| Formula | Space group | Functional | Result |
|---|---|---|---|
| PtZn3 | P-6m2 | r²SCAN | theoretical density 11.21 g cm⁻³; average nearest-neighbor distance ⟨d_NN⟩ 2.649 Å; a 2.824 Å; c-axis length 8.386 Å; mean distance between the zinc site and the 12 closest atoms 2.743 Å |
| KNa2SbSe3S | Cm | GGA-PBEsol | theoretical density 3.667 g cm⁻³; average nearest-neighbor distance ⟨d_NN⟩ 2.626 Å; a 8.030 Å; b-axis length 10.87 Å; c-axis length 6.341 Å; lattice angle β of the conventional cell 128.9 ° |
| Nb2TiAu2 | I4/mmm | r²SCAN | theoretical density 11.97 g cm⁻³; average nearest-neighbor distance ⟨d_NN⟩ 2.823 Å; a 3.378 Å; c-axis length 15.26 Å; mean distance between the titanium site and the 14 closest atoms 3.013 Å |
| TiIrRuCu | Pmmm | r²SCAN | theoretical density 12.41 g cm⁻³; average nearest-neighbor distance ⟨d_NN⟩ 2.634 Å; a 3.578 Å; b-axis length 3.868 Å; c-axis length 3.915 Å; mean distance between the ruthenium site and the 12 closest atoms 2.679 Å |
| CsRbNa2TiTe4 | P2 | r²SCAN | theoretical density 3.566 g cm⁻³; average nearest-neighbor distance ⟨d_NN⟩ 3.000 Å; a 7.207 Å; b-axis length 7.136 Å; c-axis length 8.138 Å; lattice angle β of the conventional cell 113.8 ° |
| Sc2Ru2Al | Immm | GGA-PBEsol | theoretical density 6.159 g cm⁻³; average nearest-neighbor distance ⟨d_NN⟩ 2.590 Å; a 4.038 Å; b-axis length 5.537 Å; c-axis length 7.695 Å; mean distance between the ruthenium site and the 10 closest atoms 2.747 Å |
| Li2NaInCl6 | R3 | r²SCAN | theoretical density 2.743 g cm⁻³; average nearest-neighbor distance ⟨d_NN⟩ 2.524 Å; a 6.514 Å; c-axis length 18.01 Å; mean distance between the sodium site and the 6 closest atoms 2.773 Å |
| SiSn | Cm | r²SCAN | theoretical density 4.533 g cm⁻³; average nearest-neighbor distance ⟨d_NN⟩ 2.493 Å; a 14.04 Å; b-axis length 4.210 Å; c-axis length 6.021 Å; lattice angle β of the conventional cell 115.0 ° |
| NbMoGe2 | P3m1 | GGA-PBEsol | theoretical density 8.646 g cm⁻³; average nearest-neighbor distance ⟨d_NN⟩ 2.618 Å; a 3.092 Å; c-axis length 15.50 Å; mean distance between the germanium site and the 6 closest atoms 2.635 Å |
| In3Al2N5 | I-4m2 | r²SCAN | theoretical density 5.834 g cm⁻³; average nearest-neighbor distance ⟨d_NN⟩ 2.035 Å; a 3.350 Å; c-axis length 23.77 Å; mean distance between the nitrogen site and the 4 closest atoms 2.059 Å |
| Ir2NiAg2 | R-3m | r²SCAN | theoretical density 14.95 g cm⁻³; average nearest-neighbor distance ⟨d_NN⟩ 2.667 Å; a 2.734 Å; c-axis length 33.91 Å; mean distance between the silver site and the 12 closest atoms 2.759 Å |
| Ca2GaSbO6 | I4/m | r²SCAN | theoretical density 5.318 g cm⁻³; average nearest-neighbor distance ⟨d_NN⟩ 2.060 Å; a 5.397 Å; c-axis length 7.881 Å; mean interatomic distance between calcium and its 12 nearest neighbouring atoms 2.743 Å |